{"compound": "near-interface oxygen vacancy in a-Al₂O₃/a-In₃GaZn₂O₈", "system": "z = 0.1 Å into a-In₃GaZn₂O₈ (z = 0 at interface 1), bonding neighbors: 1 Al, 1 Ga, 1 In", "method": "hybrid DFT (HSE06)", "remark": "one site in one model; shallow levels aren't counted; a lower structure may be missing", "charge state stable throughout the band gap of amorphous In₃GaZn₂O₈ [e]": 2}